Calculated properties

The (01-12) surface of Ba2CoRhGa6 (space group R-3m) (ending in half a plane of Ba over 2 Ga) was studied in r2SCAN meta-GGA, where its mean specific surface energy equals 0.90 J/m^2 and its half the trace of the mean surface stress tensor (tensile positive) equals 1.6 N/m.